{"compound": "amorphous InGaZnO4 of low density (5.24 g/cm³)", "system": "In atom (with a share of the trapped electrons; neighbours O at 2.13, 2.14, 2.21 and 2.24 Å; nearest metal In at 2.81 Å; 1.72 Å from the defect) at an O vacancy (charge 0; the missing O was bonded to 2 In and 1 Ga; nearest metals In at 1.7 Å, In at 1.8 Å, Ga at 2.2 Å, Ga at 2.9 Å and In at 3.4 Å)", "method": "HSE06 on r²SCAN geometries", "remark": "such values missed their lab check, which had only other elements; a learned potential made the glass", "¹¹⁵In C_Q [MHz]": -188, "η (EFG)": 0.69}